DFT results

Crystal & Symmetry & System & Theory & Result \\
\hline
VZr$_{2}$N$_{3}$ & C2/m, #12 & - & GGA-PBEsol & lattice constant a 13.65 Å; lattice constant b 3.151 Å; lattice constant c 3.144 Å; density 6.946 g/cm³; mean distance to the nearest neighbour 2.148 Å; β of the conventional cell 103.2 ° \\
TiNbPb$_{2}$O$_{6}$ & P4/mmm, #123 & +2.4% biaxial strain in the (110) plane & DFT-LDA & lattice constant a 3.958 Å; lattice constant c 8.091 Å; density 8.539 g/cm³; mean distance to the nearest neighbour 2.132 Å; shortest distance from Ti to its first shell of neighbours 1.979 Å; longest distance from Ti to its first shell of neighbours 2.007 Å \\